{"compound": "rhombohedral SrAl2As2O7", "space_group": "R-3", "method": "derived from diffusion Monte Carlo on cohesion (with LDA's fixed nodes) and from the RPA on formation and cohesion (on r2SCAN's orbitals)", "RPA underestimation of the cohesive energy [eV/atom]": 0.23}
{"compound": "trigonal barium calcium phosphide BaCa2P2", "space_group": "P-3m1", "method": "derived from diffusion Monte Carlo on cohesion (with LDA's fixed nodes) and from the RPA on formation and cohesion (on r2SCAN's orbitals)", "RPA underestimation of the cohesive energy [eV/atom]": 0.22}
{"compound": "triclinic C4P2F12", "space_group": "P-1", "method": "derived from diffusion Monte Carlo on cohesion (with LDA's fixed nodes) and from the RPA on formation and cohesion (on r2SCAN's orbitals)", "RPA underestimation of the cohesive energy [eV/atom]": 0.32}
{"compound": "trigonal calcium magnesium phosphide CaMg2P2", "space_group": "P-3m1", "method": "derived from diffusion Monte Carlo on cohesion (with LDA's fixed nodes) and from the RPA on formation and cohesion (on r2SCAN's orbitals)", "RPA underestimation of the cohesive energy [eV/atom]": 0.11}
{"compound": "SbSe2", "space_group": "C2/m", "method": "derived from diffusion Monte Carlo on cohesion (with LDA's fixed nodes) and from the RPA on formation and cohesion (on r2SCAN's orbitals)", "RPA underestimation of the cohesive energy [eV/atom]": 0.04}
{"compound": "Na6TeO6", "space_group": "P21/c", "method": "derived from diffusion Monte Carlo on cohesion (with LDA's fixed nodes) and from the RPA on formation and cohesion (on r2SCAN's orbitals)", "RPA underestimation of the cohesive energy [eV/atom]": 0.05}
{"compound": "monoclinic Na4P2S6 (sodium hexathiohypodiphosphate)", "space_group": "C2/m", "method": "derived from diffusion Monte Carlo on cohesion (with LDA's fixed nodes) and from the RPA on formation and cohesion (on r2SCAN's orbitals)", "RPA underestimation of the cohesive energy [eV/atom]": 0.12}
{"compound": "monoclinic BaMgF4 (barium magnesium fluoride)", "space_group": "C2/c", "method": "derived from diffusion Monte Carlo on cohesion (with LDA's fixed nodes) and from the RPA on formation and cohesion (on r2SCAN's orbitals)", "RPA underestimation of the cohesive energy [eV/atom]": 0.16}
{"compound": "trigonal CaMg2N2 (calcium magnesium nitride)", "space_group": "P-3m1", "method": "derived from diffusion Monte Carlo on cohesion (with LDA's fixed nodes) and from the RPA on formation and cohesion (on r2SCAN's orbitals)", "RPA underestimation of the cohesive energy [eV/atom]": 0.17}
{"compound": "berlinite (AlPO4)", "space_group": "P3121", "method": "derived from diffusion Monte Carlo on cohesion (with LDA's fixed nodes) and from the RPA on formation and cohesion (on r2SCAN's orbitals)", "RPA underestimation of the cohesive energy [eV/atom]": 0.30}
{"compound": "orthorhombic Ba4MgSi2N6", "space_group": "Fddd", "method": "derived from diffusion Monte Carlo on cohesion (with LDA's fixed nodes) and from the RPA on formation and cohesion (on r2SCAN's orbitals)", "RPA underestimation of the cohesive energy [eV/atom]": 0.12}
{"compound": "orthorhombic BaSi6N8", "space_group": "Imm2", "method": "derived from diffusion Monte Carlo on cohesion (with LDA's fixed nodes) and from the RPA on formation and cohesion (on r2SCAN's orbitals)", "RPA underestimation of the cohesive energy [eV/atom]": 0.22}
{"compound": "Sr3(BO3)2", "space_group": "R-3c", "method": "derived from diffusion Monte Carlo on cohesion (with LDA's fixed nodes) and from the RPA on formation and cohesion (on r2SCAN's orbitals)", "RPA underestimation of the cohesive energy [eV/atom]": 0.25}
{"compound": "rock-salt barium selenide", "space_group": "Fm-3m", "method": "derived from diffusion Monte Carlo on cohesion (with LDA's fixed nodes) and from the RPA on formation and cohesion (on r2SCAN's orbitals)", "RPA underestimation of the cohesive energy [eV/atom]": 0.19}
{"compound": "monoclinic SbAsSe3", "space_group": "P2_1/c", "method": "derived from diffusion Monte Carlo on cohesion (with LDA's fixed nodes) and from the RPA on formation and cohesion (on r2SCAN's orbitals)", "RPA underestimation of the cohesive energy [eV/atom]": 0.14}
{"compound": "BeAl2SiN4", "space_group": "Pc", "method": "derived from diffusion Monte Carlo on cohesion (with LDA's fixed nodes) and from the RPA on formation and cohesion (on r2SCAN's orbitals)", "RPA underestimation of the cohesive energy [eV/atom]": 0.23}
{"compound": "NaSbI4", "space_group": "C2/m", "method": "derived from diffusion Monte Carlo on cohesion (with LDA's fixed nodes) and from the RPA on formation and cohesion (on r2SCAN's orbitals)", "RPA underestimation of the cohesive energy [eV/atom]": 0.10}
{"compound": "As2Te5", "space_group": "Fdd2", "method": "derived from diffusion Monte Carlo on cohesion (with LDA's fixed nodes) and from the RPA on formation and cohesion (on r2SCAN's orbitals)", "RPA underestimation of the cohesive energy [eV/atom]": 0.07}
{"compound": "SbSeBr", "space_group": "Pnma", "method": "derived from diffusion Monte Carlo on cohesion (with LDA's fixed nodes) and from the RPA on formation and cohesion (on r2SCAN's orbitals)", "RPA underestimation of the cohesive energy [eV/atom]": 0.10}
{"compound": "orthorhombic Mg2PN3", "space_group": "Cmc2_1", "method": "derived from diffusion Monte Carlo on cohesion (with LDA's fixed nodes) and from the RPA on formation and cohesion (on r2SCAN's orbitals)", "RPA underestimation of the cohesive energy [eV/atom]": 0.17}
{"compound": "monoclinic Be2Si2AsP3", "space_group": "C2", "method": "derived from diffusion Monte Carlo on cohesion (with LDA's fixed nodes) and from the RPA on formation and cohesion (on r2SCAN's orbitals)", "RPA underestimation of the cohesive energy [eV/atom]": 0.11}
{"compound": "orthorhombic SrSbF5", "space_group": "Pbcm", "method": "derived from diffusion Monte Carlo on cohesion (with LDA's fixed nodes) and from the RPA on formation and cohesion (on r2SCAN's orbitals)", "RPA underestimation of the cohesive energy [eV/atom]": 0.18}
{"compound": "monoclinic Te2O5 (ditellurium pentoxide)", "space_group": "P2_1", "method": "derived from diffusion Monte Carlo on cohesion (with LDA's fixed nodes) and from the RPA on formation and cohesion (on r2SCAN's orbitals)", "RPA underestimation of the cohesive energy [eV/atom]": -0.01}
{"compound": "rock-salt barium monoxide", "space_group": "Fm-3m", "method": "derived from diffusion Monte Carlo on cohesion (with LDA's fixed nodes) and from the RPA on formation and cohesion (on r2SCAN's orbitals)", "RPA underestimation of the cohesive energy [eV/atom]": 0.11}
{"compound": "orthorhombic Sr2O(CN2)", "space_group": "Pnma", "method": "derived from diffusion Monte Carlo on cohesion (with LDA's fixed nodes) and from the RPA on formation and cohesion (on r2SCAN's orbitals)", "RPA underestimation of the cohesive energy [eV/atom]": 0.20}
{"compound": "Al3BN4", "space_group": "Cm", "method": "derived from diffusion Monte Carlo on cohesion (with LDA's fixed nodes) and from the RPA on formation and cohesion (on r2SCAN's orbitals)", "RPA underestimation of the cohesive energy [eV/atom]": 0.26}